## HfO2 [Pca21], Ti on Hf's site next to interstitial O, charge -1, spin 1/2, about C1 symmetry, nucleus: O with 1 O at 2.02 Å and 3 Hf at 2.06 to 2.35 Å, part of the defect and with the most spin
r2SCAN on HSE06 geometries results
remark: this charge is never the stable one; the electron may be partly the host's own
¹⁷O C<sub>Q</sub>: -7.10 MHz
atomic spin population (Voronoi partitioning): 0.509 electrons

## AlN(10-10), with one NH2 on each top Al and one H on each top N, band of the antisymmetric Hf-N stretch of NH2 bonded to Hf (mixed with the torsion of NH2 bonded to Al; wag of NH2 bonded to Al; one mode per cell) at the reacting site after the step N-H* + N-Hf(NH2)3* → (N)2Hf(NH2)2* + NH3 (earlier: HfCl4 binds at N-H and loses Cl as HCl, then NH3 replaces the grafted group's Cl with NH2, releasing HCl (three times)), 0.9 nm² cell
r2SCAN+rVV10 results
remark: not checked against measurements; the product may have lower forms
integrated IR absorption intensity per cell, polarised along the surface normal: 0.9 km/mol

## NbSi<sub>2</sub> [P6<sub>2</sub>22], interstitial B atom (B<sub>i</sub>), under 1 bar each of B2H6 and H2, if no compound forms
r2SCAN+rVV10 on rescaled r2SCAN geometries results
remark: not checked against measurements
log₁₀ solubility of B (B/host atomic ratio) at 100 °C: -5.8

## Rh [Fm-3m], free-standing 2.96 nm thick (110) film, 22 atomic layers, 300 K, current along [001]
PBEsol on rescaled r2SCAN geometries results
remark: not checked against measurements; functionals differ widely on its moments
ballistic conductance per unit width: 57.9 G₀/nm
area-specific ballistic conductance G<sub>bal</sub>/A: 1.53 ×10¹⁵ S/m²
ratio of ballistic conductance per cross-sectional area to that of the bulk: 0.638
conductivity normalised by its bulk value at the same constant τ: 0.416

## reaction Si<sub>2</sub>H<sub>6</sub>* + Cl* → SiH<sub>3</sub>SiH<sub>2</sub>* + HCl* on Si-terminated CoSi<sub>2</sub>(111) precovered with 9.0 Cl per nm², 1.12 nm² cell
harmonic transition-state theory on optB88-vdW//rev-vdW-DF2 results
remark: the same calculation in rev-vdW-DF2 missed its lab check on clean surfaces' barriers; the surface itself rearranges; the layer rearranges into a higher form than its reference, and a lower one may exist; the barrier may be too high, as the path starts above the reactants' lowest state; may include a further rebuilding of the surface
lg(k<sub>f</sub>/s⁻¹) at 200 °C, site-normalised, unit coverages: -17.0
lg(k<sub>f</sub>/s⁻¹) at 300 °C, site-normalised, unit coverages: -12.0
lg(k<sub>f</sub>/s⁻¹) at 400 °C, site-normalised, unit coverages: -8.5

## monoclinic ZrO<sub>2</sub> [P2<sub>1</sub>/c], Hf–C complex (HfZr–CO), charge +3, spin 1/2, on the O site with 3 Zr at a mean 2.09 Å, about C1 symmetry, nucleus: Zr with 7 O at 2.09 to 2.23 Å, 2.92 Å from the atom with the most spin
DD-PBE0 on HSE06 geometries results
C<sub>Q</sub>(⁹¹Zr): 26.5 MHz
atomic spin population (Voronoi partitioning): 0.009 electrons

## TiSi<sub>2</sub>(C54)(001), rearranged from the bare surface, at 11.5 adsorbed S per nm², 1.57 nm² cell
rev-vdW-DF2//r2SCAN+rVV10 results
remark: a rebuilt layer, which a real surface needn't reach
WF: 5.07 eV
ΔΦ relative to the unmodified surface: 0.48 eV

## elementary step CH<sub>2</sub>C(O)CHC(CH)O* → CH<sub>2</sub>CCHC(CH)O* + O* at the Al/Ru-terminated (110) surface of RuAl
harmonic transition-state theory on optB88-vdW//rev-vdW-DF2 results
remark: the same calculation in rev-vdW-DF2 missed its lab check on barriers
log10 of the forward rate coefficient in s⁻¹ at 200 °C: 4.3
log10 of the forward rate coefficient in s⁻¹ at 300 °C: 5.8
log10 of the forward rate coefficient in s⁻¹ at 400 °C: 6.9
log10 k<sub>b</sub> (s⁻¹ per site, unit coverages) at 300 °C: 1.8